divanadium nitride (V2N) [P-31m, trigonal], cadmium-on-nitrogen substitution (Cd_N), most favorable crystallographically distinct site, rich conditions limited only by the pure elements or spontaneous vacancies, no other intermetallics or compounds included by optB86b-vdW on r2SCAN geometries (remark: not checked against measurements) => Cd impurity formation energy in the V-rich limit, referenced to bulk Cd 6.18 eV, Cd impurity formation energy in the N-rich limit, referenced to bulk Cd 9.46 eV
excess W atom dissolved in OSG (SiCOH) with 1 methyl : 3 Si, net charge 0, mean of per-cell minimum-energy sites by DD-PBE0 on r2SCAN geometries (remark: not checked against measurements; the glass is a bond-switching model) => solution energy referenced to the isolated W atom -1.87 eV
dinickel silicide (Ni2Si) [Pnma, orthorhombic], platinum-on-silicon substitution (Pt_Si) by optB86b-vdW on r2SCAN geometries (remark: not checked against measurements) => dissolution energy of Pt with elemental bulk Pt and Si as reference states 1.75 eV
amorphous Si44O66 (SiOₓ, x = 1.5), one NH3 molecule, lowest-energy site in one cell, centered 2.47 Å from the nearest atom of the pristine glass, shortest contact N–Si 2.18 Å by rev-vdW-DF2 on r2SCAN+rVV10 geometries (remark: not checked against measurements; the glass is a bond-switching model) => dissolution energy (referenced to the free gas, negative if favorable) -0.61 eV
tungsten interstitial in amorphous HfO2, charge state q = +1, electron chemical potential at midgap, average over the cells' most stable sites by DD-PBE0 on r2SCAN geometries (remark: not checked against measurements; a learned potential made the glass; an electronic state is unsure; the glass settled further in some cells) => solution energy referenced to the isolated W atom -4.12 eV
titanium carbosilicide (Ti3SiC2) [P6_3/mmc, hexagonal], bismuth-on-silicon substitution (Bi_Si) by PBEsol on r2SCAN geometries (remark: not checked against measurements) => dissolution energy of Bi with elemental bulk Bi and Si as reference states 1.24 eV
iridium monosilicide (IrSi) [Pnma, orthorhombic], interstitial silver (Ag_i) by PBEsol on r2SCAN geometries (remark: not checked against measurements; it pushes an atom of Ir off its site) => dissolution energy of Ag, referenced to bulk Ag 2.93 eV
niobium(III) nitride (NbN) [P-6m2, hexagonal], interstitial fluorine (F_i), ground-state configuration, F adjacent to 3 Nb and 6 N, for HF reacting to give dissolved F and free H2 by r2SCAN+rVV10 on rescaled r2SCAN geometries (remark: not checked against measurements) => energy of solution ΔE_sol (ZPE not included) 3.17 eV, dissolution energy with r2SCAN zero-point correction 3.16 eV
an extra Mn atom in amorphous Si2N2O, charge +2, Fermi level at mid-gap, mean over cells' lowest sites by DD-PBE0 on r2SCAN geometries (remark: not checked against measurements; a learned potential made the glass; the guest binds to a flaw of the glass in some cells) => solution energy referenced to the isolated Mn atom -1.52 eV
ruthenium monosilicide (RuSi) [Pm-3m, cubic], gallium-on-silicon substitution (Ga_Si) by RPBE on r2SCAN geometries (remark: not checked against measurements; may not be converged with the cell's size) => dissolution energy of Ga with elemental bulk Ga and Si as reference states 0.29 eV
intermetallic Ru2Al3 [I4/mmm, tetragonal], interstitial bromine (Br_i), energetically preferred site, Br surrounded by 2 Al and 4 Ru, off-site Al host atoms, with respect to the isolated Br2 molecule by r2SCAN+rVV10 on rescaled r2SCAN geometries (remark: not checked against measurements; the small cell strains the interstitial, raising its energy) => energy of solution ΔE_sol (ZPE not included) 6.14 eV, dissolution energy with r2SCAN zero-point correction 6.18 eV
NbSi2 [P6222], Ag on Nb's site, rich limits set by the pure elements or spontaneous vacancies, ignoring other compounds by DFT (r2SCAN) (remark: not checked against measurements) => Ag impurity formation energy in the Nb-rich limit, referenced to bulk Ag 4.10 eV, Ag impurity formation energy in the Si-rich limit, referenced to bulk Ag 2.49 eV
intermetallic RuTi [Pm-3m, cubic], interstitial fluorine (F_i), ground-state configuration, F adjacent to 2 Ru and 4 Ti, for HF reacting to give dissolved F and free H2 by RPBE on rescaled r2SCAN geometries (remark: not checked against measurements) => energy of solution ΔE_sol (ZPE not included) 3.85 eV, dissolution energy with r2SCAN zero-point correction 3.80 eV
vanadium aluminium carbide (V2AlC) [P6_3/mmc, hexagonal], interstitial gallium (Ga_i) by optB86b-vdW on r2SCAN geometries (remark: not checked against measurements) => dissolution energy of Ga, referenced to bulk Ga 2.96 eV
amorphous Y2Si2O7, one H2 molecule, at one cell's lowest site, centred 2.57 Å from the nearest atom of the undisturbed glass, closest contact H to O 2.24 Å by r2SCAN+rVV10 (remark: not checked against measurements; a learned potential made the glass) => dissolution energy (referenced to the free gas, negative if favorable) -0.10 eV, change in zero-point energy on dissolution 0.12 eV
WC [P-6m2], Ir on W's site by RPBE on r2SCAN geometries (remark: not checked against measurements) => dissolution energy of Ir with elemental bulk Ir and W as reference states 1.87 eV
MoP [P-6m2], Rh on Mo's site by optB86b-vdW on r2SCAN geometries (remark: not checked against measurements) => dissolution energy of Rh with elemental bulk Rh and Mo as reference states 1.15 eV
titanium monosilicide (TiSi) [Pnma, orthorhombic], ruthenium-on-titanium substitution (Ru_Ti), chemical potentials bounded by the elemental phases or spontaneous vacancy formation, competing compounds not considered by optB86b-vdW on r2SCAN geometries (remark: not checked against measurements) => Ru impurity formation energy in the Ti-rich limit, referenced to bulk Ru 1.55 eV, Ru impurity formation energy in the Si-rich limit, referenced to bulk Ru 0.00 eV
amorphous Si40O70 (SiOₓ, x = 1.75), one NH3 molecule, lowest-energy site in one cell, centered 2.29 Å from the nearest atom of the pristine glass, shortest contact H–O 1.94 Å by r2SCAN on r2SCAN+rVV10 geometries (remark: not checked against measurements; the glass is a bond-switching model) => dissolution energy (referenced to the free gas, negative if favorable) -0.42 eV
tungsten silicide (WSi2) [I4/mmm, tetragonal], iron-on-tungsten substitution (Fe_W), chemical potentials bounded by the elemental phases or spontaneous vacancy formation, competing compounds not considered by optB86b-vdW on r2SCAN geometries (remark: not checked against measurements; may not be converged with the cell's size) => Fe impurity formation energy in the W-rich limit, referenced to bulk Fe 0.96 eV, Fe impurity formation energy in the Si-rich limit, referenced to bulk Fe 0.03 eV
vanadium(III) nitride (VN) [P-6m2, hexagonal], gallium-on-vanadium substitution (Ga_V), chemical potentials bounded by the elemental phases or spontaneous vacancy formation, competing compounds not considered by optB86b-vdW on r2SCAN geometries (remark: not checked against measurements) => Ga impurity formation energy in the V-rich limit, referenced to bulk Ga 4.77 eV, Ga impurity formation energy in the N-rich limit, referenced to bulk Ga 2.03 eV
Ni2Al3 [P-3m1], Rh on Ni's site by PBEsol on r2SCAN geometries (remark: not checked against measurements) => dissolution energy of Rh with elemental bulk Rh and Ni as reference states -0.41 eV
tungsten interstitial in amorphous In2O3, charge state q = +6, electron chemical potential at midgap, average over the cells' most stable sites by PBEsol on r2SCAN geometries (remark: not checked against measurements; a learned potential made the glass) => dissolution energy relative to bulk W -8.19 eV, solution energy referenced to the isolated W atom -17.34 eV
intermetallic Mo3Al [Pm-3n, cubic], lanthanum-on-molybdenum substitution (La_Mo) by RPBE on r2SCAN geometries (remark: not checked against measurements) => dissolution energy of La with elemental bulk La and Mo as reference states 3.75 eV